DFT results

## clean TiN(100), full inhibitor layer of trimethoxy(propyl)silane (bound by Si(nPr)(OMe)3 → SiC5H13O2* + CH3O*), 1.78 nm² cell, 1.7 molecules per nm²
rev-vdW-DF2//r²SCAN+rVV10 results
remark: r2SCAN+rVV10 missed its lab check on layers' densities and losses; its electronic state is in doubt
mean reaction energy, ΔE_rxn, per molecule: -1.53 eV
adsorption reaction energy of the weakest-bound molecule in the layer (negative = exothermic): -1.38 eV

## diamond cubic silicon in Fd-3m, lattice vacancy next to a hydrogen interstitial defect, charge 0, Cs symmetry, local vibrational mode: the 3rd highest of 3, a bend or wag of H across its bond to Si
PBEsol at r²SCAN's lattice results
harmonic mode frequency ω (64-site supercell, Brillouin zone sampled at one point): 515 cm⁻¹